- SiO₂ (amorphous, dried, strained exposed Si, 1.4 free OH/nm²), reaction O-H* + HfCl4 → O-HfCl3* + HCl at a full inhibitor layer of butanethiol (bound by BuSH → C4H9S* + H*; 0.7 per nm²), 1.45 nm² cell: r2SCAN+rVV10 (remark: not checked against measurements; one patch of a glass that a learned potential made; the slab has a lower form) apparent barrier (transition state vs. separated reactants) -0.28 eV, Ea from the adsorbed state 0.77 eV, inhibitor-induced shift in transition-state energy (inhibited minus uninhibited surface, each at its best site) 0.05 eV, ΔE, separated reactants → adsorbed products -0.41 eV, ΔE, separated reactants → separated products -0.09 eV
- a-HfO₂ (initially 6.7 OH/nm²) with 5.0 OH/nm² replaced by Br, 1.20 nm² cell: r2SCAN+rVV10 (remark: a rebuilt layer, which a real surface needn't reach; from a provisional projection; one patch of a glass that a learned potential made) mean ICOHP of the intact Hf–O back bonds before modification, for surface Hf bonded to 1 Br of the added atoms -4.76 eV, bond-averaged ICOHP for intact back bonds from surface Hf with 1 added Br to neighboring O, after modification -4.68 eV
- Si₂N₂O [Cmc2₁, no. 36], silicon-site tin, charge -1, spin 1/2, about C1 symmetry, nucleus: N with 2 Si at 1.68 to 1.69 Å and 1 Sn at 2.05 Å, 2.05 Å from the atom with the most spin: HSE06 hybrid DFT (remark: this charge is never the stable one) smallest-magnitude principal value of the ¹⁴N hyperfine tensor 18.1 MHz, nitrogen-14 hyperfine interaction tensor eigenvalue with the middle absolute value 18.2 MHz, ¹⁴N HFC tensor principal value of greatest magnitude 25.4 MHz, core polarisation term of the ¹⁴N isotropic HFCC -1.94 MHz
- non-crystalline Ga-Zn oxide of metal composition Ga:Zn = 1:1, O atom (bonded to 2 Ga and 1 Zn at 1.85 to 1.95 Å) (the higher in coupling of 2 such), defect-free, quenched sample 1: LAK on r2SCAN geometries (remark: such values missed their lab check; a learned potential made the glass) ¹⁷O quadrupolar coupling constant C_Q 3.78 MHz
- formation of the TaF₄(AsH₃)⁺/F⁻ ion pair in electron collisions with free TaF₅(AsH₃) molecules: B2GP-PLYP-D3(BJ)//ωB97X-D3(BJ) (remark: not checked against measurements) thermodynamic threshold energy at 0 K 9.44 eV
- the reaction NH3* → NH2* + H* on Ir(111) precovered with 5.8 NH per nm², 1.03 nm² cell: RPBE//rev-vdW-DF2 activation barrier relative to the adsorbed reactant 1.09 eV, ETS − E(separately adsorbed products) 0.64 eV, transition-state energy relative to the gas-phase reactant 1.05 eV, change in apparent activation energy relative to the clean surface, both measured from the gas phase 0.41 eV
- 4H-SiC [P63mc], interstitial H next to interstitial N, 4H polytype, charge +1, Cs symmetry: RPBE at r2SCAN's lattice H-C bond distance at the defect site 1.103 Å, N-C bond distance at the defect site 1.361 Å
- CaAuCd [Pnma, no. 62], r2SCAN structure, axes b < a < c: HSE06 hybrid DFT ⟨vF⟩ 8.04 ×10⁵ m/s
- the reaction TiBr4* → TiBr3* + Br* on Si-terminated C54-TiSi2(111) precovered with 10.3 Cl per nm², 1.36 nm² cell: harmonic transition-state theory on RPBE//rev-vdW-DF2 (remark: the layer has a lower arrangement that the search missed; the saddle has no imaginary mode on a rigid slab; the surface itself rearranges; counts from the reactant's rearranged layer; the top may be too high, as its layer is in a higher form than the reactant's; may include a further rebuilding of the surface; may be too fast, as any rise to the separated fragments isn't counted) base-10 logarithm of the reaction probability per incident gas molecule at 300 °C, if not blocked by the layer -23.6
- the gas-phase dissociative ionization e⁻ + SnMe(OMe)2 → SnMe(OMe)⁺ + OCH3 + 2 e⁻: ωB97M-V//ωB97X-D3(BJ) (remark: not checked against measurements) thermodynamic threshold energy at 0 K 9.85 eV
- Cl2 adsorbed on Ge(100)-(2×1), with one H on each dimer atom, coverage 0.78 per nm², reacted: split into 2 × Cl (on Ge), 1 Cl-Cl bond opened: r2SCAN+rVV10 (remark: not checked against measurements; other products may be lower) E_ads for reactive adsorption from the gas phase (negative if exothermic) -3.14 eV
- bare Ru(0001) versus amorphous Al2O3 with 7.2 OH per nm², initial uptake of bis(ethylcyclopentadienyl)ruthenium after the inhibitor butylphosphonic acid (100 Pa; a layer with a one-molecule gap in each cell wherever it stays), precursor at 10 Pa: transition-state theory on r2SCAN+rVV10 (no better than guessing on published processes) (remark: this method missed its lab check on sticking probabilities; first steps on ideal surfaces, not a film's selectivity; one patch of a glass that a learned potential made; the slab has a lower form; this approach missed its lab check on selectivity; uptake on Ru(0001) is rough) log10 of the uptake rate ratio of Ru(0001) to Al₂O₃ at 150 °C 5.1